DFT results

crystal & symmetry & system & functional & remark & result & measured \\
\hline
InAl2BN4 & P-42m & +3% biaxial strain in the (001) plane & CHGNet 0.3.0 (machine-learned potential) & - & strain-induced change in total energy 11.58 meV atom⁻¹; direction-averaged in-plane stress σ_ip (positive for tension) 5.746 GPa & - \\
LuO₂ & No. 2 & - & hybrid DFT (HSE06) & - & calculated electronic band gap 0.00 eV & - \\
InGeGaTe3 & P3m1 & - & WC & - & N(E) within ~0.2 eV of E_F 0.384 states/eV per atom & - \\
HfZrIn & P4/nmm & - & DFT (r2SCAN) & - & ΔE_f -0.20 eV atom⁻¹ & - \\
W3Ta & P4/mmm & - & PET-OMAD-S (machine-learned potential) & - & ΔE_f -0.06 eV atom⁻¹ & - \\
Ag₂TeI₄ & No. 87 & -1.6% isotropic strain within the (100) plane & hybrid DFT (HSE06) & - & cell volume per atom 38.5 Å³/atom & - \\
LuSc₂InN₄ & No. 123 & - & PET-MAD-S 1.6 (machine-learned potential) & without LO-TO splitting & highest optical phonon frequency at Γ 525 cm⁻¹ & - \\
BaPtAl₆ & No. 123 & - & DFT (r2SCAN) & - & mass density 4.954 g cm⁻³; mean nearest-neighbour distance 2.711 Å; lattice constant a 4.411 Å; length of lattice vector c 8.514 Å; ⟨d⟩ from the Pt site to its 8 NNs 2.594 Å & - \\
Zn2Cd4Te5Se & Cm & - & PET-MAD-S 1.6 (machine-learned potential) & - & ΔE_f -0.60 eV atom⁻¹ & - \\
HP-bismuth oxide & - & (0001) plane strained biaxially by +1.6%, remaining dimensions unchanged & DFT (r2SCAN) & - & static relative permittivity 36.7 & unstrained Bi2O3 (P21/c): static permittivity = 18.2 (298 K, at 2 MHz) \\
Zn₄S₃Te & No. 38 & - & r2SCAN+D3(BJ)+SOC & - & calculated direct band gap 1.144 eV & - \\
Ir₂ZnAl & No. 123 & - & rev-vdW-DF2 & - & bulk modulus B_0 223 GPa & - \\